Calculated properties

1. PbIrF6 (space group R-3): DFT-PBEsol calculated band gap E$_{g}$ 0.0 eV